* monoclinic tungsten sulfide selenide (C2/m), nanosheet, 3 layers: r2SCAN+D3(BJ) VBM depth below vacuum 5.16 eV
* 2H-cadmium diiodide, nanosheet, 1 layer: PBE+D3(BJ) VBM depth below vacuum 6.27 eV
* boron nitride, C$_{N}$ center in a sheet, 1 in 16: HSE06 VBM depth below vacuum 6.50 eV
* rhombohedral BiSbTe$_{3}$ (R3m), nanosheet, 2 layers: PBE+D3(BJ) (remark: doubtful) VBM depth below vacuum 4.85 eV
* tetragonal germanium(IV) oxide (P4$_{3}$2$_{1}$2), (100) surface, 7.5 Å film: HSE06 VBM depth below vacuum 8.96 eV
* orthorhombic sodium monosulfide (Pnma), (001) surface, 8.3 Å film: HSE06@PBE VBM depth below vacuum 4.53 eV
* zinc-blende cadmium monosulfide, (110) surface, 4.2 Å film: HSE06@PBE VBM depth below vacuum 6.67 eV [experiment: CdS (phase not stated): ionisation energy 6.7 eV (single crystal, (110) face, 1x1 surface)]
* barium monosulfide, film with its surfaces parallel to the (110) planes, about 11 Å thick, with Sr for the outermost Ba: HSE06@PBE VBM depth below vacuum 4.81 eV
* PbCdS2 (Pmn21), (100) surface, 3.9 Å film: GGA-PBEsol VBM depth below vacuum 5.23 eV
* ordered CrI$_{0.5}$Cl$_{2.5}$, nanosheet: revPBE (remark: doubtful) VBM depth below vacuum 6.51 eV
* AlTaO4 (I41md), (110) surface, 9.2 Å film: LDA VBM depth below vacuum 8.22 eV
* trigonal bismuth tellurium iodide (P3m1), nanosheet, 2 layers: PBE+D3(BJ) (remark: doubtful) VBM depth below vacuum 5.06 eV